Calculated properties

transition-state theory on rev-vdW-DF2//r²SCAN+rVV10 run on bare Ru(0001), H2O adsorbed on a full inhibitor layer of 1,3-dimethylimidazol-2-ylidene (bound by IMe → C5H7N2* + ½ H2; 3.8 per nm²), 1.57 nm² cell (remark: r2SCAN+rVV10 missed its lab check on layers' densities and losses; may be too slow, as its settled product isn't used) finished: Arrhenius activation energy of molecular desorption (250 °C) = 0.34 eV, log10 of the rate constant of molecular desorption in s⁻¹ (150 °C) = 11.1, log10 of the rate constant of molecular desorption in s⁻¹ (250 °C) = 11.9, log10 of the rate constant of molecular desorption in s⁻¹ (350 °C) = 12.4, log10 of the rate constant of molecular desorption in s⁻¹ (450 °C) = 12.8
transition-state theory on r²SCAN+rVV10 run on bare TiN(100), reaction [C6H6N]* + NiCp2 → C5H5* + [C6H6N]Ni(C5H5) (NiCp2 = bis(cyclopentadienyl)nickel) at a full inhibitor layer of aniline (bound by aniline → C6H6N* + ½ H2; 4.5 per nm²), 1.78 nm² cell, gas at 10 Pa (remark: not checked against measurements; a structure isn't fully relaxed; from a constrained structure, not a true saddle; with estimated vibrations) finished: log10 of the reaction probability per collision (250 °C) = -41.6
transition-state theory on r²SCAN+rVV10 run on dried a-SiO2 with strained, exposed Si sites and 1.4 free OH/nm², reaction Ru(tmm)(CO)3 → Ru(tmm)(CO)2* + CO (Ru(tmm)(CO)3 = tricarbonyl(trimethylenemethane)ruthenium) at a full inhibitor layer of butanethiol (bound by BuSH → C4H9S* + H*; 0.7 per nm²), 1.45 nm² cell, gas at 10 Pa (remark: not checked against measurements; an unconfirmed saddle; one patch of a glass that a learned potential made; the slab has a lower form; with estimated vibrations) finished: log10 of the prefactor of the reaction from the adsorbed state in s⁻¹ (250 °C) = 12.6
r²SCAN+rVV10 run on Cu(111) (clean surface), dicarbonyl(cyclopentadienyl)cobalt adsorbed on a full inhibitor layer of acetylacetone (enol) (bound by Hacac → C5H7O2* + ½ H2; 2.7 per nm²), less one molecule per cell,, 1.48 nm² cell (remark: the inhibitors move aside, over an unknown barrier) finished: shortest distance from the molecule's Co to the surface's Cu = 2.55 Å, shortest distance from the molecule's C to the surface's Cu = 2.00 Å, height of the precursor's Co above the undisturbed layer's top heavy atom = -1.3 Å, net Bader charge of the adsorbed molecule = -0.44 e
optB88-vdW//r²SCAN+rVV10 run on bare W(110), reaction SiH(NMe2)3 → SiH(NMe2)2* + NMe2* (SiH(NMe2)3 = tris(dimethylamino)silane) at a full inhibitor layer of butanethiol (bound by BuSH → C4H9S* + ½ H2; 6.1 per nm²), 1.48 nm² cell (remark: not checked against measurements; from a constrained structure, not a true saddle) finished: transition-state energy (relative to the separated reactants) = 9.24 eV, activation barrier (from the adsorbed state) = 9.88 eV, shift of the transition-state energy by the inhibitor (inhibited less uninhibited surface, each at its best site) = 10.86 eV
transition-state theory on rev-vdW-DF2//r²SCAN+rVV10 run on amorphous HfO2 with 6.7×10¹⁴ OH/cm², reaction O-H* + HfCp(NMe2)3 → O-Hf(C5H5)(NMe2)2* + HNMe2 (HfCp(NMe2)3 = (cyclopentadienyl)tris(dimethylamido)hafnium) at a full inhibitor layer of trimethoxy(phenyl)silane (bound by SiPh(OMe)3 + H* → SiC8H11O2* + CH4O; 2.5 per nm²), 1.19 nm² cell, gas at 10 Pa (remark: not checked against measurements; a structure isn't fully relaxed; from a constrained structure, not a true saddle; one patch of a glass that a learned potential made; with estimated vibrations) finished: log10 of the rate constant of the reaction from the adsorbed state in s⁻¹ (250 °C) = -51.2
r²SCAN+rVV10 run on clean (100) surface of TiC, reaction [C4H9S]* + Ru(EtCp)2 → EtCp* + [C4H9S]Ru(EtCp) (Ru(EtCp)2 = bis(ethylcyclopentadienyl)ruthenium) at a full inhibitor layer of butanethiol (bound by BuSH → C4H9S* + H*; 2.5 per nm²), less one molecule per cell,, 1.21 nm² cell (remark: not checked against measurements) finished: reaction energy (from the separated reactants to the separated products) = 2.18 eV
rev-vdW-DF2//r²SCAN+rVV10 run on Cl-capped silicon (100)-(2×1) surface, one Cl on each atom of the dimers, reaction Ru(tmm)(CO)3 → Ru(tmm)(CO)2* + CO (Ru(tmm)(CO)3 = tricarbonyl(trimethylenemethane)ruthenium), 1.18 nm² cell (remark: not checked against measurements) finished: reaction energy (from the separated reactants to the adsorbed products) = 1.20 eV, reaction energy (from the separated reactants to the separated products) = 1.33 eV, desorption energy of the gaseous product = 0.14 eV